First-principles data

## tetragonal Ti2IrSi2 (space group P4/mbm)
SevenNet-0 (machine-learned potential) results
elastic constant C44: 53.83 GPa
Poisson's ratio (Hill average): 0.368
longitudinal speed of sound in a polycrystal: 5.306 km/s
transverse speed of sound in a polycrystal: 2.423 km/s
elastic Debye temperature: 331.3 K

## tetragonal Sc8Fe3RuPd4 (space group I4/mmm)
r²SCAN results
volume: 16.5 Å³/atom

## monoclinic Cu4Al2InBS8 (space group C2)
r²SCAN results
theoretical band gap: 1.79 eV

## monoclinic HfZr2CrC4 (space group C2/m), lattice fixed to that of HfTi2CrC4
PBEsol results
theoretical band gap: 0.00 eV